DFT results

[r2SCAN] Ba3CaTi4O12 (Pmm2): magnetic moment per atom = 0.00 μB/atom
[r2SCAN+rVV10] Na2CaSnTe4 (I-42m): formation enthalpy = -0.95 eV atom⁻¹
[PBEsol] UScC2 (R-3m): atomic volume = 13.9 Å^3/atom
[HSE06] BaGa2Te4 (I422): calculated direct gap E_g^dir = 1.54 eV